Computed values

ZrSSe (Se-Zr-S from the bottom) on PtSe2 bilayer sliding from AbC AbC to AbC BcA stacking, site letters run upward, cations lowercase and anions uppercase, layers constrained to equal in-plane lattice constants
functional: optB86b-vdW
remark: not checked against measurements; sensitive to the choice of valence shells
interlayer binding energy in AbC AbC stacking: 24.00 meV/Å^2
sliding barrier out of AbC AbC stacking: 40.19 meV per unit cell
sliding barrier per area out of AbC AbC stacking: 3.373 meV/Å^2
sliding energy barrier from AbC BcA stacking: 5.98 meV per unit cell
peak interlayer shear stress out of AbC AbC stacking: 684 MPa

interstitial H in amorphous In-Hf-Zn oxide (In:Hf:Zn = 3:1:2), 145-atom sample no. 5
functional: HSE06 + transition-state theory with r2SCAN prefactors
remark: a learned potential made the glass; the activation energy is too high, to judge by measurements on In-Ga-Zn oxides
Ea from an Arrhenius fit of the defect diffusivity over 100–400 °C, charge state +1: 1.22 eV
log10 of the Arrhenius prefactor of the diffusivity in cm²/s for charge +1 between 100 and 400 °C: -1.9

diamond (C), point defect Mo_C, charge +1, spin 1/2, about C2v symmetry, nucleus: C with 4 C at 1.54 to 1.56 Å, 2.94 Å from the atom with the most spin, mean of 4 alike
functional: PBEsol on HSE06 geometries
A_iso(¹³C): 1.24 MHz
b(¹³C) (where A∥ = a + 2b): 0.75 MHz
∫(ρ↑ − ρ↓) dV over the atom's Voronoi cell: 0.003 electrons

titanium-doped α-Ga2O3, R-3c, with Ti substituting for 1.56% of the Ga atoms (6.5×10²⁰ /cm³), periodic neutral doping, host r2SCAN lattice, site symmetry 1, without spin-orbit coupling
functional: TASK on r2SCAN geometries
remark: not checked against measurements; another form is close in energy, and other methods may prefer it
first moment of the lowest majority-spin Ti d conduction-band level above the VBM: 5.13 eV
lower edge of the lowest majority-spin Ti d band in the conduction band relative to the VBM: 5.07 eV
maximum energy of the lowest majority-spin Ti d-like conduction-band resonance above E_VBM: 5.22 eV
occupation of the lowest majority-spin Ti d state in the CB: 0.0 %
Ti character of the lowest majority spin Ti d-derived conduction-band level: 71 %

gaseous BiOF, name: fluorooxobismuth
functional: G0W0@ωB97X-D3(BJ)//ωB97X-D3(BJ)
remark: not checked against measurements
ionisation energy of occupied level 8, counted from the highest, degenerate levels grouped: 34.8 eV

amorphous phase of In-Ga-Zn-O with 3:1:1 cation stoichiometry, Ga atom (bonded to 5 O at 1.89 to 2.07 Å), quenched sample no. 7, free of defects
functional: DFT (r2SCAN)
remark: such values missed their lab check; a learned potential made the glass
⁷¹Ga QCC (C_Q): -15.0 MHz
electric-field-gradient (EFG) asymmetry η: 0.75

ZrO2:Na (Pca2₁, 6.25% cation-site substitution, 4.69% of O sites vacant for charge balance), zero stress, one Zr30Na2O61 special quasirandom structure (SQS)
functional: DFT (r2SCAN)
remark: not checked against measurements
a-axis lattice constant: 5.262 Å
b: 5.081 Å
cell parameter c: 5.147 Å

In-doped 4H-SiC (P6₃mc, 0.781% of C sites substituted, 3.8×10²⁰ cm⁻³), periodic neutral impurity centers of 3m symmetry, hexagonal site with a first shell of 4 Si, pristine r2SCAN lattice vectors, non-SOC calculation
functional: LAK on r2SCAN geometries
remark: not checked against measurements; another form is close in energy, and other methods may prefer it
calculated mean energy of the lowest minority-spin In p level in the gap (above the valence band edge): 1.24 eV
calculated bottom of the lowest minority-spin In p level in the gap (above the valence band edge): 1.22 eV
calculated top of the lowest minority-spin In p level in the gap (above the valence band edge): 1.26 eV
filling of the lowest minority-spin In p level in the gap: 100 %
share on In of the lowest minority-spin In p level in the gap: 31 %

amorphous Ga2O3 (a-Ga2O3), O atom (bonded to 3 Ga; 2.81 Å from the defect) at an O vacancy holding one H (charge +1; as H on metal; the missing O was bonded to 3 Ga; nearest metals Ga at 1.9 Å, Ga at 1.9 Å, Ga at 2.2 Å, Ga at 3.2 Å and Ga at 3.4 Å)
functional: HSE06 on r2SCAN geometries
remark: such values missed their lab check; a learned potential made the glass
¹⁷O quadrupole coupling C_Q (eQV_zz/h): 5.32 MHz

Mo [Im-3m], Ti-S complex formed by replacing two Mo atoms with one Ti and one S, cell with 108 lattice sites, actual separation 2.75 Å, nominal site separation 3.15 Å, 4 mutual host neighbours
functional: DFT (r2SCAN)
change in relaxation volume upon pair formation: 0.8 Å3
largest shift in position of any host atom: 0.04 Å
net Bader charge of titanium: 1.19 e
minimum Ti-Mo distance: 2.74 Å
off-center displacement of Ti: 0.00 Å
net Bader charge of sulfur: -1.07 e

wurtzite Zn0.67Mg0.33O with Si on 4.17% of the cation sites and compensating vacancies on 4.17% of the cation sites, stress-free, one quasi-random Zn28Mg16Si2O48 cell, lowest unconstrained path found for polarization reversal in 48 formula units
functional: r2SCAN+rVV10
remark: not checked against measurements
activation barrier for ferroelectric switching: 22.2 meV per formula unit

Sc in place of one Mo atom 4.1 Å below the Si-terminated Mo3Si(110) surface
functional: RPBE on rescaled rev-vdW-DF2 geometries
remark: the same calculation in rev-vdW-DF2 missed its lab check on pure metals
formation energy of substitutional Sc on the Mo site (referenced to the elemental solids): 0.11 eV

polar orthorhombic (Pca21) ZrO2 with Ce on 12.5% of the cation sites, 0% biaxially strained (001) film, disorder represented by a single Zr28Ce4O64 SQS, concerted polarization flip via Pbcm as the oxygens pass between cations from one side of their plane to the other
functional: r2SCAN+rVV10
remark: this method missed its lab check; real films switch at far lower fields
Ec,int from the path's maximum slope, forward direction: 12.8 MV/cm
backward-switching intrinsic Ec, from the steepest gradient of the energy–polarization path: 12.8 MV/cm

fluorine-doped Zn2SnO4 (P4122) (F on 1.56% of O sites, 7.7 × 10²⁰ F atoms per cm³), ordered neutral dopants, site coordinated by 3 Zn + 1 Sn, undoped-host r2SCAN lattice, point symmetry 1, no SOC
functional: DFT (r2SCAN)
remark: not checked against measurements; another form is close in energy, and other methods may prefer it
Fermi energy measured from the bottom of the conduction band: 0.958 eV

amorphous Ga-Zn-O with Ga:Zn = 1:2, O atom (bonded to 4 Zn; 3.19 Å from the defect) at an O vacancy (charge 0; the missing O was bonded to 1 Ga and 2 Zn; nearest metals Zn at 1.3 Å, Ga at 1.6 Å, Zn at 2.2 Å, Zn at 3.4 Å and Ga at 3.4 Å)
functional: DFT (r2SCAN)
remark: not checked against measurements; a learned potential made the glass; with the core hole its sign may differ
initial-state O 1s core-level shift (CLS) from the mean O binding energy in the defect-free film: 0.70 eV
initial-state O 1s core-level binding energy shift relative to the same atom in the defect-free structure: 0.35 eV

fluorinated bixbyite In2O3(111) (3.4 bridging F nm⁻²), recoil ejection of F from the surface, PKA: outermost F, 2 F-In bonds to the surface, recoil energy 6.572 eV at polar angle 25° from the outward normal, random unblocked azimuth, 1.78 nm² cell, 0 K, single MD trajectory
functional: r2SCAN molecular dynamics
peak restoring force on F: 2.51 eV/Å
outward z-displacement of F at max. force: 1.04 Å
angle between the flight direction and the surface normal as the F comes clear: 49 °
E∥ of F as it clears the surface: 1.12 eV
E_kin of the slab at the instant the ejected F clears the surface: 0.49 eV
Δr_max of the slab atoms as the ejected F comes clear: 0.34 Å

amorphous Ga-Zn-O with Ga:Zn = 1:5, O atom (bonded to 1 Ga and 3 Zn; 2.81 Å from the defect) at an O vacancy holding one H (charge +1; as H on metal; the missing O was bonded to 1 Ga and 2 Zn; nearest metals Ga at 1.7 Å, Zn at 1.9 Å, Zn at 2.1 Å, Ga at 3.2 Å and Zn at 3.2 Å)
functional: DFT (r2SCAN)
remark: not checked against measurements; a learned potential made the glass; without the cell's charged background, about 0.2 eV higher per unit of positive charge; with the core hole its sign may differ
initial-state O 1s core-level shift (CLS) from the mean O binding energy in the defect-free film: 0.44 eV
initial-state O 1s core-level binding energy shift relative to the same atom in the defect-free structure: 0.17 eV

bare (110)-oriented NiAl surface, ordered monolayer of the carboxylic acid C7H6O2 (R-COOH → RCOO* + ½ H2, R = phenyl)
functional: BEEF-vdW on rev-vdW-DF2 geometries
remark: not checked against measurements; a small difference, which magnifies errors
reaction energy ΔEr per molecule inserted into the monolayer (from 3.46 to 4.33 molecules/nm², negative if downhill): -2.1 eV

second intermediate in the aqueous cleavage of the Si-O bond of Si(CH2CH2CF3)(OH)2-OSiH3 (a cluster model of a low-k film or a silane's monolayer) by HF with H3O⁺, 3 further explicit waters, etchant at 1 mol/L, its parts already together, associative path; at this point: adduct
functional: ωB97M-V/SMD//B3LYP-D4
Si(central)–O(leaving) Wiberg index: 0.37
IAO partial charge of the central Si: 1.85 e
leaving O atom charge (IAO): -0.86 e
Wiberg bond index of the newly formed Si–F bond: 0.53

cubic InP [F-43m], point defect Fe_In, minimum-energy configuration at every charge state
functional: hybrid DFT (HSE06)
remark: a doubtful electronic state
formation enthalpy change ΔHf of the defect (q = -1, EF = E_VBM) at -1.5% hydrostatic volumetric strain: -70 meV
formation enthalpy change ΔHf of the defect (q = -1, EF = E_VBM) at +1.5% hydrostatic volumetric strain: 65 meV
ΔE_form (-2% biaxial strain, (001) plane, q = -1, EF at VBM): -185 meV
ΔE_form (+2% biaxial strain, (001) plane, q = -1, EF at VBM): -60 meV
formation energy change ΔE_form at the VBM for defect charge -1 (uniaxial stress ∥ [110], -1% strain): -71 meV
formation energy change ΔE_form at the VBM for defect charge -1 (uniaxial stress ∥ [110], +1% strain): -14 meV

gas-phase ligand exchange Ru(MeCp)2 + AlCl3 → Ru(MeCp)Cl + Al(MeCp)Cl2
functional: ωB97X-D3(BJ)
S(TS) − ΣS(isolated starting reactants) at 298 K and 1 bar for step 1 of 2 on the singlet path: -174.0 J/(mol K)
zero-point vibrational energy (ZPVE) of the transition state relative to the separated reactants for singlet step 1 of 2: -0.3 kJ/mol

the gas-phase ion-pair formation e⁻ + ZrF(NMe2) → ZrF⁻ + NMe2⁺ (rearranged) + e⁻
functional: PBE0-D3(BJ)//ωB97X-D3(BJ)
remark: not checked against measurements; a ground state's spin is unsure
thermodynamic threshold energy at 0 K: 8.88 eV

a single Nb adatom at a B step (with a triangular microfacet) of Ru(0001)
functional: transition-state theory on PBEsol
remark: the same calculation in r2SCAN+rVV10 missed its lab check on barriers
hop-over (roll-over) step-descent rate per path at 25 °C: 1.8e-05 s⁻¹
hop-over (roll-over) step-descent rate per path at 100 °C: 0.049 s⁻¹
hop-over (roll-over) step-descent rate per path at 250 °C: 410 s⁻¹
hop-over (roll-over) step-descent rate per path at 400 °C: 60000 s⁻¹

MoPt2-type WPt2
functional: TASK
remark: not checked against measurements
G/A (ballistic) across (111): 1.03 ×10¹⁵ S/m²
average Sharvin conductance per unit area over all plane orientations: 0.842 ×10¹⁵ S/m²